First-principles data

crystal; symmetry; method; net spin moment [μB/atom]
cubic francium sodium lanthanum chloride Fr₂NaLaCl₆; Fm3̄m, cubic; r2SCAN0; 0.00
tetragonal scandium titanium arsenide Sc₃TiAs₂; P4/mmm, tetragonal; PBE; 0.00
cubic iron scandium oxide FeScO₃; Pm3̄m, cubic; r2SCAN+U; 0.00
tetragonal Cd₂AlPN₄; I4̄, tetragonal; r2SCANh; 0.00
tetragonal potassium rhodium platinum antimonide KRhPtSb₂; P4/nmm, tetragonal; r2SCAN; 0.00
monoclinic lithium ruthenium oxide Li₃RuO₄; P2/c, monoclinic; PBE; 0.00
LaCo2Ge2; I4/mmm; r2SCAN; 0.00
orthorhombic copper chloride CuCl; Cmme, orthorhombic; r2SCAN+rVV10; 0.00
monoclinic MnAsO₄·H₂O; C2/c, monoclinic; r2SCAN+U; 0.00
tetragonal barium cadmium chloride BaCdCl₄; I4₁/a, tetragonal; r2SCAN+rVV10; 0.00
tetragonal CsHgBr₂Cl; P4/mbm, tetragonal; r2SCAN+rVV10; 0.00
Na2TiO3; C2/c; HSE06; 0.00
orthorhombic titanium hydride TiH; Ibam, orthorhombic; r2SCAN; 0.00
double perovskite Ca₃OsO₆; -; r2SCAN; 0.00
tetragonal nickel chromium oxide Ni₂CrO₅; I4₁/amd, tetragonal; r2SCAN+U+rVV10; 0.00
tetragonal cesium iron vanadium oxide CsFeVO₄; I4̄, tetragonal; PBE; 0.57
InVO4; Cmcm; r2SCAN+U; 0.00
monoclinic Ni₅O₄(AsO₄)₂; C2, monoclinic; r2SCAN+U; 0.11
monoclinic potassium manganese gallium oxide KMnGa₂O₅; C2/m, monoclinic; r2SCAN+U; 0.00
CaSnO3; R-3; PBE; 0.00
orthorhombic thallium silver copper selenide TlAg₄CuSe₃; Aem2, orthorhombic; r2SCAN; 0.00
tetragonal thallium nickel fluoride TlNiF₄; I4₁/a, tetragonal; r2SCAN+U; 0.00
K2LiFe3Se4; P2; r2SCAN; 0.00
triclinic K₂VO₂(AsO₄); P1, triclinic; r2SCAN+rVV10; 0.00
orthorhombic Cs₅S₂Cl; P2₁2₁2₁, orthorhombic; r2SCAN; 0.00
ScZr2Ni9; P63/mmc; r2SCAN; 0.00
monoclinic Sr(BrO₃)₂·H₂O; C2/c, monoclinic; r2SCAN+rVV10; 0.00
rhombohedral manganese palladium gallium antimonide Mn₂Pd₄GaSb; R3̄m, rhombohedral; r2SCAN; 1.11
tetragonal potassium nickel oxide KNiO₂; P4₁2₁2, tetragonal; r2SCAN; 0.00
Be4Si2O7(OH)2·H2O; Imm2; r2SCAN+rVV10; 0.00
rhombohedral aluminum molybdenum oxide Al₃MoO₆; R3̄, rhombohedral; r2SCAN+U; 0.00
Ti4MoAl5; C2/m; r2SCAN; 0.00